Simulation summary

eta-AuSn$_4$ in Ccce, orthorhombic, uniaxial [100] strain of +1.5% by r2SCAN meta-GGA (remark: doubtful) -> energy relative to the unstrained cell 1.326 meV/atom
RuGa$_2$ in Fddd, orthorhombic, ε$_{biax}$ = -2% in the (100) plane by r²SCAN-L -> energy relative to the unstrained cell 11.25 meV/atom, mean in-plane stress, positive in tension -7.801 GPa
Cd$_3$HgTl$_4$Cl$_4$ in I-42m, tetragonal, ε$_{biax}$ = +2.4% in the (001) plane by HSE06 hybrid DFT -> energy relative to the unstrained cell 4.480 meV/atom, mean in-plane stress, positive in tension 0.914 GPa
ordered Cd$_{0.25}$Zn$_{0.75}$S in Amm2, orthorhombic, (001) in-plane biaxial strain of +1.6%, no out-of-plane cell relaxation by MS1 -> energy relative to the unstrained cell 4.811 meV/atom, mean in-plane stress, positive in tension 2.368 GPa
BaAl2SiSe6 in P1, -1.2% biaxial strain in the (010) plane by MACE-MPA-0 (machine-learned potential) -> energy relative to the unstrained cell 1.323 meV/atom, mean in-plane stress, positive in tension -0.646 GPa
4H-ZnS, uniaxial [0001] strain of +0.5% by DFT-LDA -> energy relative to the unstrained cell 0.164 meV/atom, uniaxial stress, positive in tension 0.667 GPa
NaLiZrSe$_3$ in C2/m, monoclinic, ε$_{biax}$ = +0.8% in the (001) plane by PET-MAD-S 1.6 (machine-learned potential) -> energy relative to the unstrained cell 0.764 meV/atom, mean in-plane stress, positive in tension 0.676 GPa
Zn$_2$HgSe$_2$Te in Cm, monoclinic, +1.5% shear, axes [100] and [010] by DFT (PBEsol) -> energy relative to the unstrained cell 0.334 meV/atom, shear stress 0.299 GPa
TiPdGe in P-62m, +0.5% uniaxial strain along [11-20] by PET-OMat-S (machine-learned potential) -> energy relative to the unstrained cell 0.122 meV/atom, uniaxial stress, positive in tension 0.550 GPa
In5As3SO2 in Pmm2, -1.6% uniaxial strain along [100] by DFT (PBEsol) -> energy relative to the unstrained cell 1.546 meV/atom, uniaxial stress, positive in tension -1.193 GPa
GaAl2N3 in I-4m2, -1.5% uniaxial strain along [001] by DFT (PBEsol) -> energy relative to the unstrained cell 1.247 meV/atom, uniaxial stress, positive in tension -2.377 GPa
hexagonal Ga$_2$S$_3$, ε$_{biax}$ = +1% in the (11-20) plane by r2SCAN meta-GGA -> energy relative to the unstrained cell 1.262 meV/atom, mean in-plane stress, positive in tension 0.911 GPa
B4PAs2Sb in R3m, +0.5% biaxial strain in the (11-20) plane by DFT (PBEsol) -> energy relative to the unstrained cell 0.744 meV/atom, mean in-plane stress, positive in tension 1.681 GPa
InSnF$_5$ in Immm, orthorhombic, ε$_{biax}$ = +0.75% in the (001) plane by DFT (PBEsol) -> energy relative to the unstrained cell 0.684 meV/atom, mean in-plane stress, positive in tension 0.701 GPa
Cu$_3$AsS$_4$ in P-43m, cubic, uniaxial [110] strain of -2% by HSE06 hybrid DFT -> energy relative to the unstrained cell 2.144 meV/atom, uniaxial stress, positive in tension -1.885 GPa
SnPb$_4$SeTe$_4$ in C2/m, monoclinic, uniaxial [001] strain of +1% by SG4 -> energy relative to the unstrained cell 0.389 meV/atom, uniaxial stress, positive in tension 0.404 GPa